DFT results

When an O atom (bonded to 2 In and 2 Zn; 2.98 Å from the defect) at interstitial H (charge -1; as H on metal; nearest metals Zn at 1.6 Å, In at 2.3 Å, In at 2.6 Å, Zn at 3.7 Å and Ga at 3.7 Å) in amorphous In-Ga-Zn oxide (In:Ga:Zn = 3:1:1) is calculated with LAK on r²SCAN geometries (remark: such values missed their lab check; a learned potential made the glass; usually not the lowest form at this charge; includes a lasting rearrangement of the glass), the ¹⁷O C_Q is 2.58 MHz.